Computed values

When a 2D form of scandium tantalate (ScTaO₄) [P2/m, no. 10] (2-layer stack) is calculated with rVV10, the energy of cleavage is 0.3 J m-2.
When a MgBaH₄(110) slab [Cmcm, no. 63] (film 3.9 angstroms in thickness) is calculated with HSE06, the calculated lowest direct band-gap energy E_dir is 3.864 eV.
We ran r²SCAN+rVV10 on Sn₄Te₃S [Cmc2₁, no. 36] and found that its ΔHf is -0.3 eV per atom.
When a neutral Ni self-interstitial (Niᵢ) in In₃Ag₃Ni₄ [P-3m1, no. 164] (30-atom simulation cell) is calculated with HSE06, the mean density of states in a window of roughly ±0.4 eV centred on EF is 0.378 states/eV per atom.
We ran r²SCAN on a L12 AgPt₃(311) slab (film 3.6 angstroms in thickness) and found that its average nearest-neighbor distance ⟨dNN⟩ is 2.643 Å, its film thickness measured between the outermost atomic centers is 3.133 Å and its closest atom–atom distance is 2.582 Å.
When the (010) surface of NiV2S4 [C2/m] (6.3 Å film) is calculated with r²SCAN, the electron work function is 5.2 eV.
When Na substituting for Rb in RbTlIn2Cl4 [P2/m] (1 in 4) is calculated with r²SCAN (remark: doubtful: the cells may differ in a second way, such as a distortion that only some of them made, so their differences needn't come from the stated change), the substitution energy is 0.2 eV.
When a slab model of the (11-20) surface of ScKSe₂ (slab thickness of about 14 Å, indexed in the ordered cell, K atoms nearest the surface replaced with Rb) is calculated with GGA-PBEsol, the VBM depth below vacuum is 4.0 eV.
When a neutral Nb vacancy in Cu3NbS3Se [R3m] (32-atom cell, from the pure elements) is calculated with MACE-MPA-0 (machine-learned potential), the E_form is 5.5 eV.
When In₂Ga₂B₂AsSb₅ [Pmm2, no. 25] is calculated with SCAN, the mean density of states in a window of roughly ±0.4 eV centred on EF is 0.046 states/eV per atom.
We ran HSE06 on a neutral N vacancy (site 4 of 5) in Nb5WCN5 [Cm] (36-atom cell, from the pure elements) (remark: doubtful: it includes the strain energy of another functional's geometry) and found that its E_form is 2.8 eV.
We ran r²SCAN+rVV10 on P incorporated on the Se sublattice (P_Se) (site 1 of 2) in WNbS₃Se [P3m1, no. 156] (P doping level: 25%) and found that its lattice parameter along the a axis is 3.285 Å, its unit-cell parameter c is 24.80 Å, its average bond length at the dopant site (3 nearest neighbors) is 2.415 Å and its volumetric strain based on volume per atom is -0.628 %.
We ran HSE06 on the (11-20) surface of Sc2PBi [P63/mmc] (7.6 Å film) (remark: doubtful: it includes the strain energy of another functional's geometry) and found that its surface formation energy is 1.1 J m-2.
When Sc substituting for Zr in ZrTe5 [Cmcm] (1 in 6) is calculated with r²SCAN+D3(BJ), the lattice parameter along the a axis is 3.996 Å, the cell length b is 14.88 Å, the unit-cell parameter c is 13.67 Å, the average bond length at the dopant site (8 nearest neighbors) is 2.991 Å and the volumetric strain based on volume per atom is 0.348 %.
We ran PET-MAD-S 1.6 (machine-learned potential) on VHf₄C₅ [I4/mmm, no. 139] and found that its ΔHf is -0.9 eV per atom.
We ran r²SCAN on a BiPt₂Y₂(100) slab [P4/mbm, no. 127] (film 7.9 angstroms in thickness) and found that its surface formation energy is 1.2 J m-2.